Calculated properties

crystal, space group, system, functional, remark, substitution energy [eV]
K₂HfNbO₆, Fm3̄m, "Cs atom occupying a K lattice site, 1 of 8 replaced", BEEF-vdW, doubtful: it includes the strain energy of another functional's geometry, 1.23
Ba4N2F, R-3m, "C substituting for N, 1 in 8", HSE06, -, 2.95
PdRhSe₃, R3̄, "Sc atom occupying a Rh lattice site, 1 of 6 replaced", PBEsol, -, -2.26
4H-SnS₂, P6₃mc, "B atom occupying a Sn lattice site, 1 of 8 replaced", rVV10, -, 2.32
AlB₂As₃, I4̄m2, "Cd atom occupying an Al lattice site, 1 of 9 replaced", MACE-MPA-0+D3(BJ) (machine-learned potential), -, 0.86
Al, I4/mmm, "Mg at a substitutional site, 1 of 36 replaced", HSE06, doubtful: it includes the strain energy of another functional's geometry, 0.11
Ti₃WSi₈, C222, "In atom occupying a Si lattice site (next to 9 Si, 4 Ti and 1 W), 1 of 16 replaced", SOGGA, doubtful: it includes the strain energy of another functional's geometry, 1.96
Mn2CoAl, F-43m, "Nb substituting for Co, 1 in 8", r2SCAN+rVV10, doubtful, 0.86
InGa₂Al₃P₆, P1, "Ge atom occupying a Ga lattice site, 1 of 6 replaced", PET-OMat-S (machine-learned potential), -, 0.97
NbMoSe2Te2, P-6m2, "Ta substituting for Nb, 1 in 4", r2SCAN+rVV10, "doubtful: the cells may differ in a second way, such as a distortion that only some of them made, so their differences needn't come from the stated change", 0.12
YB₄, P4/mbm, "Lu atom occupying an Y lattice site, 1 of 8 replaced", r2SCAN, -, 0.35
SnGeSi4, P3m1, "As substituting for Sn (next to 1 Ge and 3 Si), 1 in 6", PBEsol, doubtful: the cell isn't fully relaxed, 0.04